Mo(N(CH3)2)3 adsorbed on Si-terminated tetragonal MoSi2(112) precovered with 15.7 Si per nm², surface cell area 1.65 nm²; rev-vdW-DF2 (remark: the surface itself rearranges; an adsorbed state may be short-lived; the search may have missed a lower arrangement of the layer; the layer is metastable); nearest-neighbour Mo_ads–Si_surf distance 2.38 angstrom; nearest-neighbour N_ads–Si_surf distance 1.82 angstrom; d_max(Mo-N) within the adsorbate 2.48 angstrom; intra-adsorbate C–N bond length 1.47 angstrom